otavite (CdCO3) in R-3c, +0.75% uniaxial strain along [0001]; PBEsol (remark: doubtful); lattice contribution to the thermal conductivity normal to the c axis at 300 K 3.987 W m⁻¹ K⁻¹
delafossite CuGaO2 in R-3m, +2.4% uniaxial strain along [0001]; PBEsol (remark: doubtful); lattice contribution to the thermal conductivity normal to the c axis at 300 K 20.05 W m⁻¹ K⁻¹; phonon thermal conductivity along the c-axis at 300 K 37.76 W m⁻¹ K⁻¹